First-principles data

* amorphous phase of In-Ga-Zn-O with 2:1:3 cation stoichiometry, In atom (bonded to 5 O and 1 H; to 5 O without the defect; 1.93 Å from the defect) at interstitial H (charge -1; as H on metal; nearest metals Ga at 1.6 Å, In at 1.9 Å, Zn at 2.7 Å, Zn at 3.0 Å and Ga at 3.2 Å): LAK on r2SCAN geometries (remark: such values missed their lab check, which had only other elements; a learned potential made the glass; usually not the lowest form at this charge) ¹¹⁵In C_Q 259 MHz
* reaction RuH2(PF3)4(g) + AlH(CH3)2(g) → RuAl(s) + 4 PF3(g) + 1/2 H2(g) + 2 CH4(g): optB88-vdW//rev-vdW-DF2 (remark: this method missed its lab check, putting depositions too far uphill) reaction energy (electronic) -0.81 eV, Gibbs free energy of reaction at 200 °C and 1 bar partial pressure of each gas -3.79 eV, Gibbs free energy of reaction at 300 °C and 1 bar partial pressure of each gas -4.39 eV, Gibbs free energy of reaction at 400 °C and 1 bar partial pressure of each gas -4.97 eV
* Ge(100)-(2×1):F with one F on each dimer atom, etch step (*Ge)2(*GeF)GeF + F(g) → (*Ge)2GeF2 + *GeF• (F• breaking the Ge-Ge dimer bond), 1.28 nm² surface cell: RPBE//r2SCAN+rVV10 (remark: not checked against measurements) ΔE from the separated reactants to the product -3.29 eV
* Mn-for-Ni substitution at the Si-terminated NiSi2(111) ∥ Ti-terminated TiN(111) CSL interface, solute coverage 1 atom per 0.88 nm², 7:12 coincidence cell, 10.9° rotation, TiN strained -2.8% and -2.8%: PBEsol (remark: the same calculation in r2SCAN missed its lab check; an idealized interface, with no sites tried inside the TiN; the conductor would break within itself first) Rice-Wang change in cleavage work per impurity atom (negative when embrittling), impurity left on the NiSi2 side of the cleaved interface 0.05 eV